Calculated properties

| compound | space group | method | remark | B/G ratio | longitudinal sound velocity vL [km/s] | transverse sound velocity [km/s] | average acoustic velocity [km/s] | Debye temperature (ΘD) [K] | glass limit of κ_lat [W/mK] |
|---|---|---|---|---|---|---|---|---|---|
| triclinic ZnV4(PO4)6 | P-1 | r²SCAN+U | - | 1.70 | 7.39 | 4.24 | 4.71 | 622 | 1.7 |
| hexagonal ordered Ba0.5Sr0.5S | P63/mmc | r²SCAN+rVV10 | - | 1.72 | 4.64 | 2.66 | 2.95 | 284 | 0.58 |
| Ba6Se5 | C2/m | r²SCAN+rVV10 | metallic, and in good metals electrons carry most of the heat | 1.69 | 3.48 | 2.00 | 2.22 | 195 | 0.36 |
| triclinic BaPd(IO3)4 | P1 | r²SCAN | - | 1.27 | 2.99 | 1.85 | 2.04 | 237 | 0.57 |